Computed values

[HSE06+BSE] TaCa₂ScO₆ (Fm-3m): refractive index n at 589 nm with electron-hole interaction = 2.215